First-principles data

Arsenic incorporated on the selenium sublattice (As_Se) (site 1 of 4) in rhombohedral Zn3Ga2Se6 (R3) (on 1 of 18 sublattice sites) was studied in PBEsol, where its calculated largest energy gap near the Fermi level equals 0.910 eV and its calculated energy of the lowest unoccupied state relative to the highest occupied state equals 0.000 eV.
Within PBEsol, silicon incorporated on the phosphorus sublattice (Si_P) (site 2 of 2) in rhombohedral B7N5P2 (R3m) (12.5% Si doping) is found to have a D(E) averaged from about 0.4 eV below to about 0.4 eV above EF of 0.075 states/eV per atom.